Computed values

When Li4Bi2Te [Fmmm] is calculated with optB86b-vdW, the enthalpy of formation is -0.56 eV/atom.
When Au2HgTl2Bi [Fmm2, No. 42] is calculated with r2SCAN, the enthalpy of formation is 0.00 eV/atom.
When MgZr3Fe8 [R3m, No. 160] is calculated with r2SCAN, the enthalpy of formation is -0.13 eV/atom.
We ran r²SCAN+rVV10 on IrReAs2Te2 [P-1, No. 2] and found that its enthalpy of formation is -0.25 eV/atom.
When Ho2ZnTiO6 [P21/c, No. 14] is calculated with r2SCAN, the enthalpy of formation is -3.33 eV/atom.
When TmPtGa [Pnma] is calculated with r2SCAN, the enthalpy of formation is -1.23 eV/atom.
We ran LDA on PdGaSi [F-43m] and found that its enthalpy of formation is -0.40 eV/atom.
We ran r2SCAN on LiYAl2 [F-43m] and found that its enthalpy of formation is -0.21 eV/atom.
When Ca3LaPd4 [Im-3m, No. 229] is calculated with r2SCAN, the enthalpy of formation is -0.71 eV/atom.
When Ti2W4Tc [R-3m, No. 166] is calculated with r2SCAN, the enthalpy of formation is -0.20 eV/atom.
We ran PBE0 on orthorhombic-II zirconium oxide and found that its enthalpy of formation is -3.51 eV/atom. In the lab, ZrO2 (phase not stated) shows a formation enthalpy of -1101.3 kJ/mol (298 K).
We ran r²SCAN+D4 on Ta2O3BrCl3 [Cm] and found that its enthalpy of formation is -2.27 eV/atom.
When BeRh2O4 [Fd-3m, No. 227] is calculated with r2SCAN, the enthalpy of formation is -1.36 eV/atom.
When C15 CaIr2 [Fd-3m] is calculated with r2SCAN, the enthalpy of formation is -0.52 eV/atom.
When Sc4Re5Al3 [P-6m2, No. 187] is calculated with r2SCAN, the enthalpy of formation is -0.45 eV/atom.
When Rb4Sr2Sb2O [I4/mmm, No. 139] is calculated with PBEsol, the enthalpy of formation is -0.96 eV/atom.